Computed values

HgZn4Se3Te2 in Imm2, No. 44 by PBEsol -> hole mass (harmonic mean over directions) 0.119 m_e, shear modulus (Hill average) 22.87 GPa, Young's modulus (Hill average) 60.36 GPa, Poisson's ratio (Hill average) 0.320, longitudinal speed of sound in a polycrystal 3.742 km/s
HfV3P2 in I4mm, +0.75% biaxial strain in the (110) plane by r²SCAN (remark: without LO-TO splitting) -> top optical phonon 415 cm-1